First-principles data

We ran HSE06 on CaLaFe4Ge4 (P4/mmm) (remark: doubtful: the cell isn't fully relaxed) and found that its electronic DOS in a window of about ±0.2 eV centered on the Fermi energy is 0.270 states/eV per atom, its degree of spin polarisation around E_F is -9.12 % and its largest single-site spin moment (m_max) is 3.154 μ_B.
We ran MS0 on V6C3B (R3) and found that its electronic DOS in a window of about ±0.2 eV centered on the Fermi energy is 0.503 states/eV per atom.
When HfPdCu (I4mm) is calculated with HISS, the electronic DOS in a window of about ±0.2 eV centered on the Fermi energy is 0.264 states/eV per atom and the average Fermi velocity is 7.000 10⁵ m/s.
When TiMo5Ge2 (P-4m2) is calculated with HSE06, the electronic DOS in a window of about ±0.2 eV centered on the Fermi energy is 0.350 states/eV per atom.